Task: estimate the DD-PBE0 on HSE06 geometries result for Cu on Si's site in 3C-SiC (F-43m) (3C polytype, charge -2, spin 1/2, about C1 symmetry, nucleus: C with 3 Si at 1.80 to 1.83 Å and 1 Cu at 2.03 Å, 2.03 Å from the atom with the most spin).
Answer: isotropic ¹³C hyperfine coupling constant 17.0 MHz, dipolar ¹³C hyperfine coupling constant T (A∥ = a<sub>iso</sub> + 2T) 8.85 MHz and spin-up minus spin-down electron count in the atom's Voronoi cell 0.088 electrons

Q: What does DFT-HSE06 give for the germanium-magnesium pair (GeC–MgC) in C (No. 227) (charge -1, spin 1/2, about Cs symmetry, nucleus: C with 2 C at 1.44 Å, 1 Mg at 1.81 Å and 1 Ge at 2.01 Å, with the most spin)?
A: The isotropic ¹³C hyperfine coupling constant is 146 MHz, the dipolar ¹³C hyperfine coupling constant T (A∥ = a<sub>iso</sub> + 2T) is 48.4 MHz, the spin-up minus spin-down electron count in the atom's Voronoi cell is 0.409 electrons, the l = 0 projected spin population in the atom's PAW sphere is 0.028 electrons and the N<sub>p</sub>↑ − N<sub>p</sub>↓ in the atom's PAW sphere is 0.267 electrons.